First-principles data

HISS predicts that an O vacancy with added NH near the interface of amorphous Al2O3 on bixbyite In2O3(001) (0.0 Å into the bixbyite In2O3 from interface 1) (remark: one site in one model; a metastable level in HSE06; the same calculation in HSE06 missed its lab check) has an ε(+2/+1) above E_V of bixbyite In2O3 of 1.33 eV and an ε(+1/0) above E_V of bixbyite In2O3 of 1.28 eV.